| compound | symmetry | method | compression modulus [GPa] |
|---|---|---|---|
| Cs6Mn3Cl14 | P3 | r2SCAN+U+rVV10 | 10 |
| Nb2Mn3Al | P6_3/mmc | r2SCAN | 113 |
| CuAl2AsSe2 | I-4m2 | r2SCAN | 73 |
| Mg2Ga2Se2S3 | P-3m1 | r2SCAN+rVV10 | 43 |
| Sc5PS4 | Immm | r2SCAN+rVV10 | 108 |
| L12 NbZn3 | Pm-3m | r2SCAN+rVV10 | 141 |
| GdHg | Pm-3m | r2SCAN | 68 |
| silicocarnotite-type Ca3Y2Si3O12 | - | r2SCAN | 86 |